DFT results

crystal & symmetry & theory & density of states within about 0.4 eV of the Fermi level [states/eV per atom] \\
\hline
θ-TaN & P-6m2 & DFT (PBEsol) & 0.062 \\